Compound	Functional	Remark	Mo interstitial(cy) migration barrier along [112̄2̄] [eV]
boundary diffusion of Mo in hcp Ru along the (112̄3)[11̄00] symmetric tilt boundary	GGA-PBEsol	the same calculation in r2SCAN missed its lab check; may depend on the cell's width	1.51